Sr4SeTe3 (Cmmm) by r²SCAN => hole mass (harmonic mean over directions) 0.406 m_e, shear modulus (Hill average) 23.93 GPa, Young's modulus (Hill average) 59.04 GPa, Poisson's ratio (Hill average) 0.234, longitudinal speed of sound in a polycrystal 3.837 km/s, transverse speed of sound in a polycrystal 2.262 km/s
intermetallic MgZr2Pt (110) (P4mm), 4.7 Å slab by PBEsol => work function 3.76 eV
intermetallic Y2RhGa3 (P6_3/mmc) by vdW-DF2 (remark: doubtful: it includes the strain energy of another functional's geometry) => formation energy -0.53 eV per atom
ZnGa4As4S (R3m), Te dopant on an As site (TeAs) (site 3 of 4), sublattice concentration 1/16 by HSE06 => calculated widest gap near the Fermi level 1.227 eV, calculated gap between filled and empty levels 0.000 eV